Simulation summary

Crystal & Symmetry & System & Functional & Remark & Result \\
\hline
4H-SiC & P63mc & B on Si's site next to C on Si's site, in its lowest form at each charge & HSE & the pair may not be bound; its two charges lie on unlike sites or axes; not checked against measurements & (0/-1) charge transition level above the VBM at -1.5% hydrostatic volume change 0.799 eV; (0/-1) charge transition level above the VBM at +1.5% hydrostatic volume change 0.915 eV; ε(0/-1) − E_VBM at -2% biaxial (001) strain 0.583 eV; ε(0/-1) − E_VBM at +2% biaxial (001) strain 1.004 eV; (0/-1) charge transition level above the VBM at -1% strain under uniaxial stress along [100], most favorable defect orientation 0.797 eV; (0/-1) charge transition level above the VBM at +1% strain under uniaxial stress along [100], most favorable defect orientation 0.918 eV \\
2H-aluminum nitride & - & hafnium–zinc complex (Hf(Al)–Zn(Al)), ground-state structure at each charge state q & HSE & not checked against measurements & (+1/0) charge transition level above the VBM at -1.5% hydrostatic volume change 0.398 eV; (+1/0) charge transition level above the VBM at +1.5% hydrostatic volume change 0.411 eV; ε(+1/0) − E_VBM at -2% biaxial (001) strain 0.462 eV; ε(+1/0) − E_VBM at +2% biaxial (001) strain 0.328 eV; (+1/0) charge transition level above the VBM at -1% strain under uniaxial stress along [100], most favorable defect orientation 0.418 eV; (+1/0) charge transition level above the VBM at +1% strain under uniaxial stress along [100], most favorable defect orientation 0.389 eV \\
silicon-I & - & sulfur–tellurium complex (S(Si)–Te(Si)), ground-state structure at each charge state q & HSE & - & (+1/0) charge transition level above the VBM at -1.5% hydrostatic volume change 1.049 eV; (+1/0) charge transition level above the VBM at +1.5% hydrostatic volume change 1.086 eV; charge transition level ε(+1/0) relative to the VBM at -2% biaxial strain in the (001) plane, most favorable defect orientation 0.879 eV; (+1/0) charge transition level above the VBM at -1% strain under uniaxial stress along [110], most favorable defect orientation 0.991 eV \\
monoclinic gallium(III) oxide & - & calcium–lithium complex (Ca(Ga)–Li(Ga)), ground-state structure at each charge state q & HSE & the supercell may bias an open shell's anisotropy; not checked against measurements & (-1/-2) charge transition level above the VBM at -1.5% hydrostatic volume change 2.216 eV; (-1/-2) charge transition level above the VBM at +1.5% hydrostatic volume change 2.170 eV; ε(-1/-2) − E_VBM at -2% biaxial (001) strain 2.168 eV; ε(-1/-2) − E_VBM at +2% biaxial (001) strain 2.139 eV; thermodynamic transition level ε(-1/-2) relative to the valence band maximum, uniaxial stress along [100] giving -1% strain 2.167 eV; thermodynamic transition level ε(-1/-2) relative to the valence band maximum, uniaxial stress along [100] giving +1% strain 2.215 eV \\
cubic Sc2O3 & Ia-3 & N on O's site next to a vacancy of O, in its lowest form at each charge & HSE & the supercell may bias an open shell's anisotropy; its two charges lie on unlike sites or axes; not checked against measurements & (+1/0) charge transition level above the VBM at -1.5% hydrostatic volume change 3.852 eV; (+1/0) charge transition level above the VBM at +1.5% hydrostatic volume change 3.887 eV; charge transition level ε(+1/0) relative to the VBM at -2% biaxial strain in the (001) plane, most favorable defect orientation 3.851 eV; charge transition level ε(+1/0) relative to the VBM at +2% biaxial strain in the (001) plane, most favorable defect orientation 3.832 eV; (+1/0) charge transition level above the VBM at -1% strain under uniaxial stress along [110], most favorable defect orientation 3.889 eV; (+1/0) charge transition level above the VBM at +1% strain under uniaxial stress along [110], most favorable defect orientation 3.866 eV \\
quartz (silica) & P3221 & aluminum–sulfur complex (Al(Si)–S(O)), ground-state structure at each charge state q & HSE & the supercell may bias an open shell's anisotropy; not checked against measurements & (+1/0) charge transition level above the VBM at -1.5% hydrostatic volume change 1.759 eV; (+1/0) charge transition level above the VBM at +1.5% hydrostatic volume change 1.600 eV; ε(+1/0) − E_VBM at -2% biaxial (001) strain 1.957 eV; ε(+1/0) − E_VBM at +2% biaxial (001) strain 1.354 eV; (+1/0) charge transition level above the VBM at -1% strain under uniaxial stress along [100], most favorable defect orientation 1.778 eV; (+1/0) charge transition level above the VBM at +1% strain under uniaxial stress along [100], most favorable defect orientation 1.670 eV \\
sapphire (aluminum oxide) & - & fluorine–zinc complex (F(O)–Zn(Al)), ground-state structure at each charge state q & HSE & its two charges lie on unlike sites or axes; not checked against measurements & (0/-2) charge transition level above the VBM at -1.5% hydrostatic volume change 7.600 eV; (0/-2) charge transition level above the VBM at +1.5% hydrostatic volume change 7.456 eV; ε(0/-2) − E_VBM at -2% biaxial (001) strain 7.594 eV; ε(0/-2) − E_VBM at +2% biaxial (001) strain 7.162 eV; (0/-2) charge transition level above the VBM at -1% strain under uniaxial stress along [100], most favorable defect orientation 7.539 eV; (0/-2) charge transition level above the VBM at +1% strain under uniaxial stress along [100], most favorable defect orientation 7.452 eV \\